Mg4RhZn intermetallic in #140 | r2SCAN meta-GGA | EFG Vzz (Zn) -7.95 ×10²¹ V/m² | Zn-site field-gradient asymmetry parameter 0.00 | magnitude of e²qQ/h at the Zn site 23.5 MHz | Zn NQR frequency ν_NQR (highest line) 7.04 MHz